Simulation summary

Q: What does rev-vdW-DF2 give for solid Zr(C9H18N2O)2 (C9H18N2O has SMILES CC1(C)C[N-]CCOCC[N-]C1) (molecular crystal, space group P21/c, 4 formula units per primitive cell)?
A: The density is 1.473 g/cm³ and the lattice constant along the unique axis is 11.225 Å.

Task: estimate the DFT (PBEsol) result for randomly placed Ti vacancies in TiSi (space group Pnma) (12.0 per 100 lattice sites, or 24% of the Ti sites).
Answer: density 3.81 g/cm³ and volume change from the perfect crystal with as many sites (uncertain by 0.5 points or more) -3.3 %

Q: What does DFT (PBEsol) give for randomly placed Ru atoms on Ta sites in TaC (space group Fm-3m) (12.0 per 100 lattice sites, or 24% of the Ta sites)?
A: The density is 13.5 g/cm³ and the volume change from the perfect crystal with as many sites (uncertain by 0.5 points or more) is -2.1 %.

Task: estimate the DFT (PBEsol) result for antisite disorder in Al2Ti (space group Cmmm) (long-range order parameter -0.01, where 1 is ordered and 0 random).
Answer: density 3.52 g/cm³ and volume change from the perfect crystal with as many sites (uncertain by 0.5 points or more) 3.1 %

Q: What does r²SCAN+rVV10 give for wurtzite AlN doped with 16.7% Y on the cation sites, with the dopants aligned in continuous columns along the c axis (fully relaxed Al40Y8N48 supercell)?
A: The density is 3.740 g/cm³, the effective polar phonon frequency (perpendicular to c) is 597 cm-1 and the effective polar phonon frequency (along c) is 520 cm-1.

Task: estimate the r²SCAN+rVV10 result for m-Hf0.75Zr0.25O2 (space group P21/c) with uncompensated oxygen vacancies at 3.12% of oxygen sites (zero pressure, one Hf24Zr8O62 SQS).
Answer: density 9.091 g/cm³ and effective polar phonon frequency 351 cm-1

Q: What does rev-vdW-DF2 give for solid Zn(C14H28N3OS)2 (C14H28N3OS has SMILES CC(C)N(C(=O)N=C([S-])N(C(C)C)C(C)C)C(C)C) (molecular crystal, space group P21, 2 formula units per primitive cell)?
A: The density is 1.225 g/cm³, the lattice constant along the unique axis is 13.199 Å and the lowest optical phonon wavenumber at Γ is 23 cm-1.

Task: estimate the rev-vdW-DF2 result for solid Ni(tmeda)(acac)2 (molecular crystal, space group Pc, 2 formula units per primitive cell).
Answer: density 1.352 g/cm³ and lattice constant along the unique axis 9.890 Å